First-principles data

| crystal | symmetry | case | functional | remark | result | observed |
|---|---|---|---|---|---|---|
| AgCa2Cu2 | C2/c, no. 15 | - | r2SCAN+rVV10 | - | volume 20.9 Å³/atom | - |
| CrPd4 | I4/m | - | MACE-MPA-0 (machine-learned potential) | not the ground state | energy of formation -0.05 eV/atom | - |
| AlGaNiRu | Pmmm, no. 47 | substitutional silicon on the aluminum site (SiAl), sublattice concentration 1/8 | rev-vdW-DF2 | - | density of states within about 0.4 eV of the Fermi level 0.366 states/eV per atom | - |
| CGe3 | R-3m, no. 166 | (11-20) surface, film 9.1 angstroms in thickness | HSE06 | - | density of states within about 0.2 eV of the Fermi level 0.253 states/eV per atom | - |
| As8IrPd3 | R-3, no. 148 | (0001) surface, film 10.4 angstroms in thickness | MGGAC | - | density of states within about 0.2 eV of the Fermi level 0.458 states/eV per atom | - |
| AgAuMn | I4mm, no. 107 | (110) surface, film 4.7 angstroms in thickness | HSEsol | - | calculated band gap 0.00 eV | - |
| CdSSeTe2Zn3 | Amm2, no. 38 | - | r2SCAN | doubtful: it includes the strain energy of another functional's geometry | energy of mixing from Cd4SSeTe2 and Zn4SSeTe2 in the Amm2 structure 6.909 meV/atom | - |
| BaSi6 | Cmcm, no. 63 | - | PBEsol | doubtful: it relaxed to a cell whose proportions differ from the given one's by over 8% | density of states within about 0.4 eV of the Fermi level 0.320 states/eV per atom | - |
| tetragonal PtS | - | substitutional tin on the sulfur site (SnS), sublattice concentration 1/16 | TPSS | doubtful: the moment doesn't fit the electron count, so bands are partly filled on this k-mesh | net spin moment of the cell 1.511 μB; largest spin moment on one atom 0.192 μB | - |
| As3Ti4 | I-43d, no. 220 | neutral interstitial arsenic (As(i)), 28-atom supercell | HISS | - | density of states within about 0.4 eV of the Fermi level 0.472 states/eV per atom | - |
| In3NiRh2 | P-3m1, no. 164 | (10-10) surface, film 3.9 angstroms in thickness | PBEsol | - | work function 4.18 eV | - |
| chalcopyrite CuAlSe2 | - | boron on the copper site, 1 out of 8 | HSE06 | - | calculated widest gap near the Fermi level 1.353 eV; calculated gap between filled and empty levels 0.000 eV; largest spin moment on one atom 0.000 μB | undoped CuAlSe2 (I-42d): band gap = 2.67 eV (direct) |
| InLa3Sn3 | C2/m, no. 12 | (001) surface, film 14.7 angstroms in thickness | EV93 | - | density of states within about 0.2 eV of the Fermi level 0.574 states/eV per atom | - |
| BC3Fe6Ho2 | P-6m2, no. 187 | - | PBEsol | - | density 9.844 g/cm³; mean distance to the nearest neighbour 2.102 Å; lattice constant a 5.027 Å; lattice constant c 5.487 Å; mean distance from B to its 6 nearest neighbours 2.035 Å; mean distance from C to its 6 nearest neighbours 1.984 Å | - |
| Ga2MgPt2Zn2 | R-3m, no. 166 | neutral hydrogen interstitial defect (H(i)), 28-atom supercell | r2SCAN | - | density of states within about 0.4 eV of the Fermi level 0.259 states/eV per atom | - |
| H2I2O3Pb3 | P-1, no. 2 | neutral iodine monovacancy (VI) (1-fold site), 40-atom supercell | HSE06 | - | calculated widest gap near the Fermi level 1.942 eV; calculated gap between filled and empty levels 0.866 eV; net spin moment of the cell 1 μB; largest spin moment on one atom 0.251 μB | - |
| Ca2CdO3 | P-3m1, no. 164 | (10-10) surface, film 11.7 angstroms in thickness | HSE06 | - | mean distance to the nearest neighbour 2.249 Å; distance between the film's outermost nuclei 10.43 Å; shortest distance between two atoms 2.116 Å | - |
| CuIrMo6 | Pm-3, no. 200 | neutral molybdenum monovacancy (VMo), 32-atom supercell | r2SCAN | - | density of states within about 0.4 eV of the Fermi level 0.911 states/eV per atom | - |
| Ir2Mo5Nb | P-4m2, no. 115 | neutral niobium monovacancy (VNb), 32-atom supercell | HSE06 | - | density of states within about 0.4 eV of the Fermi level 0.778 states/eV per atom | - |
| LaMg2Sn2Zn2 | - | slab model of the (11-20) surface, slab thickness of about 9 Å, indexed in the ordered cell, Mg atoms nearest the surface replaced with In | r2SCAN | - | work function 3.83 eV | - |
| NiAs-type AuSn | - | substitutional palladium on the tin site (PdSn), 12.5% Pd substitution | PBEsol | - | density of states within about 0.4 eV of the Fermi level 0.390 states/eV per atom | - |
| ZrFeNiSi2 | I-4m2 | neutral Ni-on-Zr antisite, 25-atom cell | HSE12s | - | density of states within about 0.4 eV of the Fermi level 0.335 states/eV per atom | - |
| O4PtSn | Cmmm, no. 65 | - | LDA | doubtful: it includes the strain energy of another functional's geometry | energy of formation -1.42 eV/atom | - |
| Cu3Mg4Rh | P4/mmm, no. 123 | neutral hydrogen interstitial defect (H(i)), 32-atom supercell | r2SCAN+SOC | - | density of states within about 0.4 eV of the Fermi level 0.363 states/eV per atom | - |